Computed values

PbLiP3O9 in P-1, at T = 300 K / DFT-r2SCAN / frequency below which heat is carried in 100 nm grains (50%): 52 cm-1 / frequency below which heat is carried in 100 nm grains (90%): 522 cm-1
VCaTeO6 in P-31c / DFT-r2SCAN (remark: without LO-TO splitting) / highest zone-center phonon frequency: 735 cm⁻¹